DFT results

When ZrHf$_{2}$C$_{2}$ (Immm, no. 71) is calculated with DFT (r2SCAN), the mean atomic volume is 15 Å3/atom.
In experiments on PbNb2O6 (Amm2), the longitudinal speed of sound is 3300 m/s, or 3.3 km/s (piezoelectric transducer ceramic). In experiments on PbNb2O6 (phase not stated), the Young's modulus is 34 GPa (ceramic). We ran HSEsol on PbNb$_{2}$O$_{6}$ (C2/m, no. 12) and found that its calculated min. direct gap is 4.012 eV, its arithmetic mean of the Voigt and Reuss shear moduli is 47.82 GPa, its Hill-averaged Young's modulus is 124.3 GPa, its isotropic Poisson ratio (VRH) is 0.299, its v$_{L}$ (polycrystal) is 5.177 km/s and its speed of sound (shear waves, polycrystal) is 2.769 km/s.
When Ta4GaC2P (P-6m2) is calculated with hybrid DFT (HSE06), the average DOS within approximately ±0.2 eV of the Fermi level is 0.274 states/eV per atom, the arithmetic mean of the Voigt and Reuss shear moduli is 143.7 GPa, the Hill-averaged Young's modulus is 355.8 GPa, the C11 is 387.6 GPa, the C12 is 108.0 GPa and the C13 is 173.6 GPa.
We ran DFT (LDA) on Ta$_{2}$V$_{2}$WCr (P4mm, no. 99) and found that its average DOS within approximately ±0.2 eV of the Fermi level is 1.075 states/eV per atom.